Relaxed structures from a DFT study of Ni on B's site in BN (F-43m)

They can include metastable forms, forms that only their symmetry keeps from distorting, and reference structures, such as a clean host or a free molecule. Many lattices were held, and may come from another functional. Learned potentials proposed many of the starting structures, and made any amorphous part.

A supercell with the defect (107 B, 108 N and 1 Ni atoms, net moment 3 μB), relaxed in HSE06:
216
Lattice="0 10.8294 0 -10.8294 0 0 0 0 10.8294" pbc="T T T"
B -7.217 0 0
B -3.613 0 0
Ni 0.001 0 -0.001
B -8.992 1.838 0.016
B -5.415 1.807 0
B -7.207 3.622 0.001
B 0 3.613 0
B -9.022 5.415 0
B -5.415 5.415 0
B -1.807 5.415 0
B -3.622 7.207 0.002
B 0 7.216 0
B -5.415 9.022 0
B -1.838 8.992 0.016
N -6.314 0.904 0.904
N -2.712 0.901 0.901
N -8.094 2.736 0.907
N -4.515 2.71 0.903
N -0.901 2.712 0.901
N -9.926 4.515 0.904
N -6.311 4.519 0.903
N -2.71 4.515 0.903
N -8.119 6.314 0.903
N -4.519 6.311 0.904
N -0.904 6.314 0.904
N -9.928 8.118 0.901
N -6.314 8.119 0.903
N -2.736 8.094 0.907
N -8.118 9.928 0.901
N -4.515 9.926 0.904
N -9.798 1.032 1.032
N -1.031 9.798 1.031
B -8.992 0.016 1.838
B -5.415 0 1.807
B -10.814 1.838 1.838
B -7.207 1.812 1.813
B -3.612 1.806 1.806
B -9.017 3.623 1.813
B -5.413 3.613 1.807
B -1.806 3.612 1.806
B -7.217 5.417 1.807
B -3.613 5.413 1.807
B 0 5.415 1.807
B -9.024 7.217 1.806
B -5.417 7.217 1.807
B -1.813 7.206 1.813
B -7.217 9.024 1.806
B -3.623 9.017 1.813
B -0.016 8.992 1.838
B -1.838 10.814 1.838
N -8.094 0.907 2.736
N -4.515 0.903 2.71
N -0.901 0.901 2.712
N -9.922 2.736 2.736
N -6.311 2.712 2.712
N -2.708 2.708 2.708
N -8.117 4.518 2.712
N -4.513 4.513 2.709
N -0.903 4.515 2.71
N -9.927 6.314 2.71
N -6.317 6.317 2.709
N -2.712 6.311 2.712
N -8.122 8.122 2.708
N -4.518 8.117 2.712
N -0.907 8.094 2.736
N -9.928 9.928 2.712
N -6.314 9.926 2.71
N -2.736 9.922 2.736
B -7.207 0.002 3.622
B 0 0 3.613
B -9.017 1.812 3.623
B -5.413 1.807 3.613
B -1.806 1.806 3.612
B -10.828 3.622 3.622
B -7.216 3.613 3.613
B -3.61 3.61 3.61
B -9.022 5.417 3.613
B -5.415 5.415 3.611
B -1.807 5.413 3.613
B -7.219 7.219 3.61
B -3.613 7.216 3.613
B -0.002 7.207 3.622
B -9.024 9.024 3.612
B -5.417 9.022 3.613
B -1.813 9.017 3.623
B -3.622 10.828 3.622
N -9.926 0.904 4.515
N -6.311 0.903 4.519
N -2.71 0.903 4.515
N -8.117 2.712 4.518
N -4.513 2.709 4.513
N -0.903 2.71 4.515
N -9.926 4.519 4.519
N -6.315 4.514 4.514
N -2.709 4.513 4.513
N -8.12 6.317 4.513
N -4.514 6.315 4.514
N -0.903 6.311 4.519
N -9.926 8.119 4.515
N -6.317 8.12 4.513
N -2.712 8.117 4.518
N -8.119 9.926 4.515
N -4.519 9.926 4.519
N -0.904 9.926 4.515
B -9.022 0 5.415
B -5.415 0 5.415
B -1.807 0 5.415
B -7.217 1.807 5.417
B -3.613 1.807 5.413
B 0 1.807 5.415
B -9.022 3.613 5.417
B -5.415 3.611 5.415
B -1.807 3.613 5.413
B -7.219 5.415 5.415
B -3.611 5.415 5.415
B 0 5.415 5.415
B -9.022 7.217 5.413
B -5.415 7.218 5.415
B -1.807 7.217 5.417
B -7.217 9.022 5.413
B -3.613 9.022 5.417
B 0 9.022 5.415
N -8.119 0.903 6.314
N -4.519 0.903 6.31
N -0.904 0.904 6.314
N -9.926 2.71 6.314
N -6.317 2.709 6.317
N -2.712 2.712 6.311
N -8.12 4.513 6.317
N -4.514 4.514 6.315
N -0.903 4.519 6.311
N -9.926 6.311 6.311
N -6.315 6.315 6.315
N -2.709 6.317 6.317
N -8.117 8.117 6.311
N -4.513 8.12 6.317
N -0.903 8.119 6.314
N -9.926 9.926 6.314
N -6.311 9.926 6.311
N -2.71 9.926 6.314
B -3.622 0.002 7.207
B 0 0 7.217
B -9.024 1.806 7.218
B -5.417 1.807 7.217
B -1.813 1.812 7.207
B -7.219 3.61 7.219
B -3.613 3.613 7.216
B -0.002 3.622 7.207
B -9.022 5.413 7.217
B -5.415 5.415 7.219
B -1.807 5.417 7.217
B -10.828 7.207 7.207
B -7.217 7.216 7.217
B -3.61 7.219 7.219
B -9.017 9.017 7.207
B -5.413 9.022 7.217
B -1.806 9.024 7.217
B -7.207 10.828 7.207
N -9.928 0.901 8.118
N -6.314 0.903 8.119
N -2.736 0.907 8.094
N -8.122 2.708 8.122
N -4.518 2.712 8.117
N -0.907 2.736 8.094
N -9.926 4.515 8.119
N -6.317 4.513 8.12
N -2.712 4.518 8.117
N -8.117 6.311 8.117
N -4.513 6.317 8.12
N -0.903 6.314 8.119
N -9.922 8.094 8.094
N -6.311 8.117 8.117
N -2.708 8.122 8.122
N -8.093 9.922 8.093
N -4.515 9.926 8.119
N -0.901 9.928 8.118
B -5.415 0 9.022
B -1.838 0.016 8.992
B -7.218 1.806 9.024
B -3.623 1.812 9.017
B -0.016 1.838 8.992
B -9.024 3.612 9.024
B -5.417 3.613 9.023
B -1.813 3.623 9.017
B -7.217 5.413 9.022
B -3.613 5.417 9.023
B 0 5.415 9.022
B -9.017 7.206 9.017
B -5.413 7.217 9.023
B -1.806 7.217 9.024
B -10.813 8.991 8.992
B -7.207 9.017 9.017
B -3.612 9.024 9.024
B -8.992 10.814 8.992
N -1.032 1.032 9.798
N -9.798 9.797 9.798
N -8.118 0.901 9.928
N -4.515 0.904 9.926
N -9.928 2.712 9.928
N -6.314 2.71 9.926
N -2.736 2.736 9.922
N -8.119 4.515 9.926
N -4.519 4.519 9.926
N -0.904 4.515 9.926
N -9.926 6.314 9.926
N -6.311 6.31 9.926
N -2.71 6.314 9.927
N -8.094 8.093 9.922
N -4.515 8.119 9.927
N -0.901 8.118 9.928
N -6.314 9.926 9.926
N -2.712 9.928 9.928
B -1.838 1.838 10.814
B -3.622 3.622 10.828
B -7.207 7.207 10.828
B -8.992 8.992 10.814
